DFT results

compound & space group & system & theory & distance from Pd to its nearest atom (at the core, charge 0) [Å] & Löwdin charge of Pd (at the core, charge 0) [e] & distance of its best site from the core's centre (charge 0) [Å] & excess Voronoi volume of its best site in the clean core (charge 0) [%] \\
\hline
Si & Fd-3m, cubic & Pd substituting for Si at an undissociated screw dislocation, Burgers vector 1/2⟨110⟩, line along ⟨110⟩, core structure: glide set, reconstructed with a double period, one defect per 15.4 Å of line & r²SCAN & 2.37 & 0.34 & 2.7 & 4.8 \\